Computed values

A C-for-N substitution (site 5 of 7) in indium gallium aluminum nitride (InGa2Al4N7) (R3m, rhombohedral) (1 out of 21) was studied in LDA (remark: doubtful: the moment doesn't fit the electron count, so bands are partly filled on this k-mesh), where its total spin magnetic moment of the cell equals 0.744 μ_B and its largest single-site spin moment (m_max) equals 0.189 μ_B.

A neutral vacancy on the Hg sublattice (site 3 of 4) in cadmium mercury zinc sulfide (CdHg4Zn3S8) (P3m1, trigonal) (simulation box of 48 atoms) was studied in PBEsol (remark: doubtful), where its total spin magnetic moment of the cell equals 0.184 μ_B and its largest single-site spin moment (m_max) equals 0.085 μ_B.

Mo substituting for Mn (site 1 of 2) in MgMn5O8 (I-4m2) (1 in 10) was studied in r2SCAN (remark: not the ground state), where its total spin magnetic moment of the cell equals 41 μ_B and its largest single-site spin moment (m_max) equals 4.472 μ_B.

Within PBEsol, a neutral vacancy on the Ba sublattice (11-fold site) in Ba2SiS4 (barium thiosilicate) (Ama2, orthorhombic) (simulation box of 28 atoms) is found to have a total spin magnetic moment of the cell of 1.916 μ_B and a largest single-site spin moment (m_max) of 0.251 μ_B.

A neutral At-on-K antisite defect (site 2 of 2) in ordered K0.8Na0.2At (R-3m, rhombohedral) (simulation box of 30 atoms) was studied in r2SCAN, where its total spin magnetic moment of the cell equals 2 μ_B and its largest single-site spin moment (m_max) equals 0.939 μ_B.

A Cl-for-O substitution (4-fold site) in titanium tantalum oxide (TiTa3O6) (R-3, rhombohedral) (1 out of 24) was studied in r2SCAN+D3(BJ)-ATM, where its total spin magnetic moment of the cell equals 0.999 μ_B and its largest single-site spin moment (m_max) equals 0.176 μ_B.

Al substituting for C in K2PtC6N6 (P-31m) (1 in 18) was studied in r2SCAN, where its total spin magnetic moment of the cell equals 1 μ_B and its largest single-site spin moment (m_max) equals 0.678 μ_B.

Within r2SCAN, an Al-for-Cu substitution in copper(II) molybdate-III (1 out of 4) (remark: not the ground state) is found to have a total spin magnetic moment of the cell of 2 μ_B and a largest single-site spin moment (m_max) of 0.552 μ_B.

A neutral vacancy on the Cl sublattice in palladium iron chloride (PdFeCl4) (I-4, tetragonal) (simulation box of 24 atoms) was studied in HSE06, where its total spin magnetic moment of the cell equals 17 μ_B and its largest single-site spin moment (m_max) equals 3.577 μ_B.

Bi substituting for Te (next to 1 Cd and 3 Zn) in MgCdZn2Te4 (R3m) (1 in 16) was studied in r2SCAN (remark: doubtful: the moment doesn't fit the electron count, so bands are partly filled on this k-mesh), where its total spin magnetic moment of the cell equals 0.778 μ_B and its largest single-site spin moment (m_max) equals 0.193 μ_B.

A vanadium-for-Si substitution in Li2CdSiS4 (I-4, tetragonal) (1 out of 4) was studied in MVS, where its total spin magnetic moment of the cell equals 1.001 μ_B and its largest single-site spin moment (m_max) equals 0.937 μ_B.

A Zn-for-Au substitution (4-fold site) in potassium gold hydride (KAuH3) (I4/mmm, tetragonal) (1 out of 8) was studied in r2SCAN (remark: doubtful), where its total spin magnetic moment of the cell equals 0.333 μ_B and its largest single-site spin moment (m_max) equals 0.055 μ_B.